Simulation summary

formula & symmetry & system & functional & remark & result \\
\hline
gas-phase dissociation GeMe2(CF3)⁻ → GeMe(CF3) + CH3⁻ & - & - & ωB97M-V//ωB97X-D3(BJ) & not checked against measurements & dissociation energy at 0 K 4.03 eV \\
amorphous Si$_2$N$_2$O (1.7 NH$_2$/nm², 3.4 OH/nm², 3.4 NH/nm²) & - & inhibitor layer of (dimethylamino)trimethylsilane (bound by SiMe3(NMe2) + H* → SiC3H9* + C2H7N), cell footprint 1.18 nm² & HSE06-D3(BJ)//r2SCAN+rVV10 & r2SCAN+rVV10 missed its lab check on layers' densities and losses; one patch of a glass that a learned potential made; the slab has a lower form & maximum coverage before sites run out or added molecules gain over 0.6 eV less than the first 2.5 molecules per nm² \\
fluorinated rutile GeO2(110), with 5.6 terminal F and 5.6 bridging F per nm² & - & etch step *GeF2 + HF(g) → *GeF2-F + H (on 1 O) (HF splitting its H-F bond), at a site with one Ge that starts bonded to O at 1.84, O at 1.84, O at 1.86, O at 1.86, F at 1.92 and F at 1.92 Å, 1.07 nm² cell & r2SCAN+rVV10 & other bonds change too; sensitive to the slab's thickness; the product isn't quite the equation's & ZPE correction to the reaction energy (separated reactants → product) 0.15 eV \\
HfAl & Cmcm & Al$_{Hf}$ defect & PBEsol + dilute-defect thermodynamics & not checked against measurements & effective formation energy at 300 °C in the stoichiometric crystal 1.17 eV; apparent activation energy of defect formation at 300 °C for a 0.2 at.% Al excess 0.00 eV; apparent activation energy of defect formation at 300 °C for a 0.2 at.% Hf excess 2.35 eV \\
the reaction Ir(acac)* + H* → Ir* + Hacac* on Al/Ir-terminated IrAl(110) & - & Hacac: acetylacetone (enol), acac: acetylacetonate & RPBE//rev-vdW-DF2 & - & activation barrier from reactants adsorbed at infinite separation 1.57 eV \\
gas-phase reaction BMe2(nBu) → BMe2 + nBu & - & - & a collision-limit estimate on r2SCAN-D4//PBE0-D3(BJ) & not checked against measurements & upper bound on log10(k∞/s⁻¹) at 200 °C -22.3; upper bound on log10(k∞/s⁻¹) at 300 °C -14.9; upper bound on log10(k∞/s⁻¹) at 400 °C -9.7 \\
N(CH3)2 adsorbed on Rh(111) precovered with 6.0 N per nm² & - & 1.01 nm² cell & RPBE//rev-vdW-DF2 & the same calculation in rev-vdW-DF2 missed its lab check on clean surfaces; the layer has a lower arrangement that the search missed & formation energy relative to CH$_4$(g), NH$_3$(g) and H$_2$(g) 3.05 eV; weakening of adsorption relative to the clean surface (positive if weaker) 0.54 eV \\
bare TiN(100) & - & reaction MoCl5 → MoCl5* (between the inhibitors) at a full inhibitor layer of aniline (bound by aniline → C6H6N* + ½ H2; 4.5 per nm²), 1.78 nm² cell, gas at 10 Pa & transition-state theory on optB88-vdW//r2SCAN+rVV10 & not checked against measurements; from a constrained structure, not a true saddle; its electronic state is in doubt; the adsorbed precursor is ionized, so this holds only at about one per cell; the product can fall back, so it assumes a further step that takes 1 s; the top may be a constrained point on the way into the layer; with estimated vibrations & common logarithm of the net per-site reaction rate in s⁻¹ at 250 °C, competition from other reactions ignored -4.4; common logarithm of the net per-site reaction rate in s⁻¹ at 400 °C, competition from other reactions ignored -5.2; common logarithm of the net per-site reaction rate in s⁻¹ at 550 °C, competition from other reactions ignored -7.0 \\
amorphous Ta2O5 with 4.7 OH per nm² & - & tetrakis(dimethylamido)hafnium adsorbed on a full inhibitor layer of aniline (bound by aniline + OH* → C6H6N* + H2O; 3.9 per nm²), 1.27 nm² cell, gas at 10 Pa & transition-state theory on optB88-vdW//r2SCAN+rVV10 & not checked against measurements; one patch of a glass that a learned potential made; the slab has a lower form; with estimated vibrations & log10 of the equilibrium fractional coverage by the intact molecule at 250 °C, ignoring reactions -6.4 \\
magnesium- and tantalum-codoped wurtzite AlN, with 16.7% and 8.33% of cation sites occupied, respectively & - & zero stress, one Al$_{36}$Mg$_8$Ta$_4$N$_{48}$ SQS supercell, best unconstrained minimum-energy path found for switching 48 f.u. & HSE06 on r2SCAN+rVV10 geometries & not checked against measurements & polarization switching barrier 78.3 meV per formula unit \\
Si$_3$Ge (P-4m2) with a substitutional As concentration of 7.5×10²⁰/cm³ (6.25% of Ge lattice sites) & - & ordered alloy, periodically repeated neutral dopants, lattice constants fixed at the undoped r2SCAN values, no SOC & TASK on r2SCAN geometries & not checked against measurements & energy of the conduction valley at 0.33 of the way from Γ to Z relative to the band edge (undoped host) 0.254 eV; change on doping in the energy of the conduction valley at 0.33 of the way from Γ to Z relative to the band edge 0.059 eV \\
OH/H-terminated Si(100)-(2×1) (one of each per dimer, all OH on the same side of the dimer row) & - & F atom (bonded to 2 Si of the surface) of reacted NF3 (split into N (on Si) and 3 × F (on Si)), surface coverage 0.85 nm⁻² & HSE06 ΔSCF on r2SCAN+rVV10 geometries & other products may be lower & F 1s binding energy (referenced to the vacuum level of the adsorbate-free surface, calibrated to one measured line) 691.74 eV \\